Simulation summary

| Formula | Symmetry | Case | Method | Result |
|---|---|---|---|---|
| InGa5Te4S2 | No. 8 | I_Te center (site 3 of 4), x_I = 8.33% | r2SCAN+D3(BJ) | lattice parameter a 17.39 angstrom; cell parameter along the b axis 3.984 angstrom; unit cell dimension c 10.54 angstrom; average distance from the impurity site to the 3 nearest atoms 2.905 angstrom; volumetric strain based on volume per atom 1.254 % |
| Ga4BNP4 | No. 8 | neutral P_Ga center (site 3 of 4), 30-atom simulation cell | DFT-r2SCAN | calculated largest gap near E_F 0.700 eV; calculated HOMO-LUMO energy gap ΔE_HL 0.700 eV |